DFT results

TlMn2SbTe in No. 129
functional: DFT (r2SCAN)
theoretical E_gap: 0.00 eV